Computed values

Crystal & System & Method & Remark & Result \\
\hline
a-AlF$_3$ & ligand transfer F* + Hhfac → hfac* + HF, which hands hfac to a top Al atom (originally bonded to 5 F), simulation cell with a 1.39 nm² cross-section parallel to the surface & ωB97M-V//r2SCAN+rVV10 & r2SCAN+rVV10 missed its lab check on barriers; a higher saddle may lie on the way; a lower path may exist; one site of one small amorphous model; the barrier may be largely the molecule's release from another site & activation barrier relative to the adsorbed state 1.60 eV; energy of the transition state relative to the isolated reactants -0.09 eV; reverse activation energy from the adsorbed products 0.08 eV \\
amorphous Al$_2$O$_3$ film surface with an areal OH density of 7.2/nm² & reaction SiMe2Cl2 → SiMe2Cl* + Cl* (SiMe2Cl2 = dichlorodimethylsilane), cell footprint 1.11 nm² & r2SCAN+rVV10 & this method missed its lab check on barriers; a lower path may exist; one patch of a glass that a learned potential made; the slab has a lower form & activation energy from the adsorbed state 1.22 eV; apparent barrier (transition state vs. separated reactants) 0.28 eV \\
(111) surface of silicon with one F atop every top-layer Si atom & etch step (*Si)3Si• + COF2(g) → (*Si)3SiF + COF(g) (the dangling bond taking F from COF2), simulation cell with a 1.15 nm² cross-section parallel to the surface & HSE06-D3(BJ)//r2SCAN+rVV10 & this method missed its lab check on barriers; semilocal DFT tends to lower or remove radicals' barriers & activation barrier relative to the adsorbed state 1.49 eV; energy of the transition state relative to the isolated reactants 1.24 eV; reverse activation energy from the adsorbed products 1.60 eV; overall activation energy with desorption included, taken as the largest climb from any state to a later one 1.49 eV \\
OH-covered a-SiO$_2$ with 4.1 OH nm⁻² & reaction O-H* + (O)2Si(SiCl3)Cl* → (O)3Si(SiCl3)* + HCl (later ligand exchange; following O-H* + Si2Cl6 → O-Si(SiCl3)Cl2* + HCl and then O-H* + O-Si(SiCl3)Cl2* → (O)2Si(SiCl3)Cl* + HCl; the grafted Si is bonded to two O of the surface; SiCl3 = trichlorosilyl), cell cross-section 1.45 nm² parallel to the surface & r2SCAN+rVV10 & this method missed its lab check on barriers; may be largely strain; one patch of a glass that a learned potential made & activation energy E$_a$ 2.76 eV; reverse activation energy from the adsorbed products 0.91 eV \\
HfO$_2$ (amorphous) & reaction Hf-O + H2 → Hf-H + H-O of one molecule with one Hf-O bond, one typical site with d(Hf–O) = 2 Å, CN(attacked Hf) = 5 O, CN(leaving O) = 4 Hf, ∠Hf–O–Hf = 102°, 108° and 123° to this bond & r2SCAN+rVV10 & barely checked against measurements; a learned potential made the glass; other bonds change too; probably about 0.2 eV too low, to judge by coupled cluster on molecules; the search is unsure in glasses with a metal; includes the molecule's move from another atom, where it may react more easily; the attacked bond doesn't fully break; a higher saddle may lie on the way & reaction barrier measured from the molecule's most stable state beside the bond 0.73 eV \\
AlN(0001), with NH2 on three in four of the top Al atoms and NH3 on the rest & reaction N-H* + HfCp2Cl2 → N-Hf(C5H5)Cl2* + CpH (with that N pulled off the surface, so that the unit has no bond to the surface; HfCp2Cl2 = dichlorobis(cyclopentadienyl)hafnium), 1.00 nm² cell & rev-vdW-DF2//r2SCAN+rVV10 & r2SCAN+rVV10 missed its lab check on barriers; a higher saddle may lie on the way; a lower path may exist; the polar slab has an unscreened field & activation energy from the adsorbed state 2.84 eV; apparent barrier (transition state vs. separated reactants) 2.20 eV \\
hydroxylated β-Ga2O3(010), with 5.8 terminal OH and 5.8 bridging OH per nm² & reaction O-H* + Hf(NEtMe)4 → O-Hf(NEtMe)3* + HNEtMe (first ligand exchange), 1.37 nm² cell & r2SCAN+rVV10 & this method missed its lab check on barriers; a barrierless path may exist; a lower path may exist & activation barrier relative to the adsorbed state 0.12 eV; apparent activation energy (TS relative to the separated reactants) -1.64 eV; reverse activation energy from the adsorbed products 0.83 eV; overall reaction barrier, maximum energy rise from any state to a subsequent state, including product desorption 0.92 eV \\
β-Si$_3$N$_4$(0001) terminated with 6.0 NH$_2$/nm² and 6.0 NH/nm² & etch step (*N)2(*NH)Si(NH2) + HF(g) → (*N)2SiF(NH2)···*NH2 (HF adding across the Si-N back bond (to *NH), with a neighbouring group of the surface as the proton's relay), simulation cell with a 1.50 nm² cross-section parallel to the surface & HSE06-D3(BJ)//r2SCAN+rVV10 & r2SCAN+rVV10 missed its lab check on barriers & activation barrier relative to the adsorbed state 1.42 eV; energy of the transition state relative to the isolated reactants 0.70 eV; reverse barrier 0.29 eV \\
fluorinated rutile TiO$_2$(110) (5.2 terminal F/nm², 5.2 bridging F/nm²) & etch step *TiF2 + HCl(g) → *TiF2-Cl + H (on 1 O) (HCl splitting its H-Cl bond), initial bond lengths of one Ti at the site: Ti–O 1.86, 1.90, 1.90, 2.02 Å and Ti–F 1.97, 1.97 Å, 1.15 nm² cell & ωB97M-V//r2SCAN+rVV10 & not checked against measurements; a lower path may exist; a surface atom is also pulled from its site; sensitive to the slab's thickness; the surface is metastable, as it has a lower form & activation barrier relative to the adsorbed state 1.63 eV; energy of the transition state relative to the isolated reactants 1.42 eV; reverse barrier 0.57 eV; largest cumulative energy rise between any state and a later one on the reaction pathway 1.63 eV \\
clean Ru(0001) & reaction Ru(dmbd)(CO)3 → C9H9O3Ru* + H* (by C-H scission; Ru(dmbd)(CO)3 = tricarbonyl(2,3-dimethylbutadiene)ruthenium), cell footprint 1.01 nm² & rev-vdW-DF2//r2SCAN+rVV10 & r2SCAN+rVV10 missed its lab check on barriers & activation energy from the adsorbed state 0.31 eV; apparent barrier (transition state vs. separated reactants) -3.18 eV \\
bare Si(001)-2×1 surface with one Ga atom occupying the closest equivalent top-layer position that has no bond to the site & reaction BH3(g) → BH2* + H* (dissociative adsorption) at the two atoms of one dimer (bare Si and bare Si), cell cross-section 2.36 nm² parallel to the surface & RPBE//r2SCAN+rVV10 & r2SCAN+rVV10 missed its lab check on barriers & activation barrier relative to the adsorbed state 0.08 eV; apparent activation energy (TS relative to the separated reactants) -1.57 eV; reverse barrier 0.05 eV \\
TiN(111), with a full layer of NH in the places of the next N & reaction N-H* + HfCl4 → N-HfCl3* + HCl (first ligand exchange), cell cross-section 0.93 nm² parallel to the surface & RPBE//r2SCAN+rVV10 & r2SCAN+rVV10 missed its lab check on barriers & activation barrier relative to the adsorbed state 0.40 eV; apparent activation energy (TS relative to the separated reactants) 0.80 eV; reverse activation energy from the adsorbed products 0.79 eV; overall reaction barrier, maximum energy rise from any state to a subsequent state, including product desorption 0.80 eV \\
amorphous MoO3 with 4.1 OH per nm² (a model of molybdenum's native oxide) & reaction MoOCl4 → MoOCl3* + Cl*, 1.46 nm² cell & HSE06-D3(BJ)//r2SCAN+rVV10 & r2SCAN+rVV10 missed its lab check on barriers; from a constrained structure, not a true saddle; one patch of a glass that a learned potential made & activation energy from the adsorbed state 0.79 eV; apparent barrier (transition state vs. separated reactants) -0.19 eV \\
H-terminated Ge(001)-(2×1) except at the reaction site & reaction H* + Cl* → HCl(g) (recombinative desorption) at the two atoms of one dimer (Ge-H and Sn-Cl), cell cross-section 2.56 nm² parallel to the surface & rev-vdW-DF2//r2SCAN+rVV10 & r2SCAN+rVV10 missed its lab check on barriers & activation energy E$_a$ 1.42 eV; reverse activation energy from the adsorbed products 0.08 eV; overall reaction barrier, maximum energy rise from any state to a subsequent state, including product desorption 1.53 eV \\
OSG network (SiCOH) of composition Si$_{32}$C$_{16}$O$_{48}$H$_{32}$ whose bridging units are 25% CH$_2$ & reaction Si-C + HF → Si-F + H-C of one molecule with one Si-C bond, at the bond with the lowest-energy activated complex found & rev-vdW-DF2 on r2SCAN+rVV10 geometries & barely checked against measurements; the glass is a bond-switching model; probably about 0.2 eV too low, to judge by coupled cluster on molecules & reaction barrier measured from the molecule's most stable state beside the bond 1.59 eV \\
amorphous WO$_3$ with 4.1 × 10¹⁴ OH/cm² (model of W native oxide) & reaction O-H* + MoCp2H2 → O-MoH(C5H5)2* + H2 (MoCp2H2 = bis(cyclopentadienyl)dihydridomolybdenum), cell footprint 1.46 nm² & optB88-vdW//r2SCAN+rVV10 & r2SCAN+rVV10 missed its lab check on barriers; from a constrained structure, not a true saddle; its electronic state is in doubt; one patch of a glass that a learned potential made & activation energy from the adsorbed state 2.44 eV; apparent barrier (transition state vs. separated reactants) 0.95 eV \\
hydroxylated m-ZrO$_2$($\bar{1}$11) surface (4.5 bridging OH/nm²) & reaction Hacac → acac* + H* (by O-H scission; Hacac = acetylacetone (enol)), cell footprint 1.33 nm² & optB88-vdW//r2SCAN+rVV10 & r2SCAN+rVV10 missed its lab check on barriers; a lower path may exist & activation energy from the adsorbed state 0.16 eV; apparent barrier (transition state vs. separated reactants) -1.06 eV \\
HfF$_4$(100) with one added HfF$_4$ unit & ligand transfer F* + HCl → Cl* + HF, which hands Cl to the added Hf atom (originally bonded to 6 F), simulation cell with a 1.52 nm² cross-section parallel to the surface & ωB97M-V//r2SCAN+rVV10 & r2SCAN+rVV10 missed its lab check on barriers & activation barrier relative to the adsorbed state 0.47 eV; energy of the transition state relative to the isolated reactants -0.04 eV; reverse activation energy from the adsorbed products 0.22 eV; overall activation energy with desorption included, taken as the largest climb from any state to a later one 0.75 eV \\
Ir(111) with 1.0 O/nm² on the terrace & etch step *Ir + *O → IrO(g) (the Ir is an adatom, and takes O from the terrace), simulation cell with a 1.02 nm² cross-section parallel to the surface & RPBE//r2SCAN+rVV10 & not checked against measurements; a higher saddle may lie on the way; its electronic state is in doubt & energy barrier 0.56 eV; reverse activation energy from the adsorbed products 0.71 eV \\
(100)-(2×1) Si$_{0.5}$Ge$_{0.5}$ with one Cl on each dimer atom & etch step (*Ge)GeCl3 + Cl(g) → *Ge• + GeCl4(g) (Cl• breaking the last Ge-Ge back bond; once the site has reacted with 2 Cl2), one Ge at the site starts with bonds of 2.17, 2.17 and 2.18 Å to Cl and 2.57 Å to another Ge, simulation cell of 1.22 nm² & r2SCAN+rVV10 & this method missed its lab check on barriers; a lower path may exist; includes the strain of a crowded layer; one random arrangement of the alloy; semilocal DFT tends to lower or remove radicals' barriers & activation barrier relative to the adsorbed state 0.40 eV; reverse activation energy from the adsorbed products 3.68 eV; overall activation energy with desorption included, taken as the largest climb from any state to a later one 0.40 eV \\
bare tetragonal SrTiO3(001), SrO-ended & etch step HBr(g) → Br (on 2 Sr) + H (on 1 O) (HBr splitting its H-Br bond, starting over Sr and O), 1.21 nm² cell & r2SCAN+rVV10 & not checked against measurements; no saddle was found & reaction barrier with respect to the path's starting point 0.00 eV \\
hydroxylated wurtzite ZnO(10-10), with 3.0 terminal OH, 3.0 bridging OH and 3.0 H2O per nm² & reaction O-H* + TiCl4 → O-TiCl3* + HCl (first ligand exchange), cell cross-section 1.34 nm² parallel to the surface & ωB97M-V//r2SCAN+rVV10 & r2SCAN+rVV10 missed its lab check on barriers; a lower path may exist; other bonds change too & activation barrier relative to the adsorbed state 1.03 eV; apparent activation energy (TS relative to the separated reactants) -0.71 eV; reverse activation energy from the adsorbed products 0.85 eV; overall reaction barrier, maximum energy rise from any state to a subsequent state, including product desorption 1.03 eV \\
otherwise H-covered 4H-SiC(0001) with bilayer steps & reaction H(g) + CH3* → CH2* + H2(g) (abstraction by a radical) at a surface C atom at a step's edge, a neighbouring C bears H, 2.62 nm² cell & ωB97M-V//r2SCAN+rVV10 & r2SCAN+rVV10 missed its lab check on barriers & activation barrier relative to the adsorbed state 0.37 eV; apparent activation energy (TS relative to the separated reactants) 0.43 eV; reverse activation energy from the adsorbed products 0.81 eV; overall reaction barrier, maximum energy rise from any state to a subsequent state, including product desorption 0.43 eV \\
clean Mo(110) & reaction OMe* + H* → MeOH (ligand's removal by adsorbed hydrogen; following MeOH → OMe* + H*), cell cross-section 1.12 nm² parallel to the surface & RPBE//r2SCAN+rVV10 & not checked against measurements & activation energy E$_a$ 1.69 eV; reverse activation energy from the adsorbed products 0.28 eV; overall reaction barrier, maximum energy rise from any state to a subsequent state, including product desorption 1.69 eV \\
otherwise uncovered (10$\bar{1}$0) surface of GaN & reaction H2(g) + CH3* → H* + CH4(g) (exchange with a surface group; the molecule's H atom bonds to the surface group's C atom, and the rest of the molecule stays on the surface) at a surface Ga atom, neighbouring N capped by H, 1.32 nm² simulation cell & rev-vdW-DF2//r2SCAN+rVV10 & not checked against measurements & activation barrier relative to the adsorbed state 1.13 eV; apparent activation energy (TS relative to the separated reactants) 1.02 eV; reverse activation energy from the adsorbed products 0.89 eV; overall reaction barrier, maximum energy rise from any state to a subsequent state, including product desorption 1.13 eV \\
Cu$_2$O(100) with a bridging OH density of 5.6 nm⁻², as a model of the native oxide on Cu & reaction O-H* + Hf(OiPr)4 → O-Hf(OiPr)3* + iPrOH (Hf(OiPr)4 = tetraisopropoxohafnium), cell footprint 1.43 nm² & r2SCAN+rVV10 & this method missed its lab check on barriers; crowded by its periodic images; includes a rearrangement of the surface & activation energy from the adsorbed state 0.32 eV \\
clean GaAs(001) β2(2×4) & reaction Ga(CH3)3(g) → Ga(CH3)2* + CH3* (dissociative adsorption) at the two atoms of one dimer (bare As and bare As), top dimer, 2.55 nm² surface cell & HSE06-D3(BJ)//r2SCAN+rVV10 & r2SCAN+rVV10 missed its lab check on barriers; a barrierless path may exist & activation barrier relative to the adsorbed state 1.37 eV; apparent activation energy (TS relative to the separated reactants) 0.61 eV; reverse barrier 2.08 eV; max(E$_j$ − E$_i$) over all states i and later states j of the reaction path 1.37 eV \\
H-terminated Ge(001)-(2×1) except at the reaction site & reaction SbH3(g) → SbH2* + H* (dissociative adsorption) at the two atoms of one dimer (bare Ge and bare Ge), cell cross-section 2.56 nm² parallel to the surface & r2SCAN+rVV10 & this method missed its lab check on barriers & activation barrier relative to the adsorbed state 0.44 eV; apparent activation energy (TS relative to the separated reactants) -0.30 eV; reverse barrier 1.82 eV \\
bare Cu(111) & reaction MoO2Cl2 → MoO2Cl* + Cl*, 0.88 nm² cell & optB88-vdW//r2SCAN+rVV10 & r2SCAN+rVV10 missed its lab check on barriers & activation energy from the adsorbed state 0.13 eV; apparent barrier (transition state vs. separated reactants) -0.80 eV \\
clean W(110) & reaction C4H9* + H2O → C4H10 + OH* at a full inhibitor layer of butanethiol (bound by BuSH → C4H9* + S* + ½ H2; 2.7 per nm²), cell footprint 1.48 nm² & r2SCAN+rVV10 & this method missed its lab check on layers' densities and losses; includes a rearrangement of the surface & activation energy from the adsorbed state 0.88 eV \\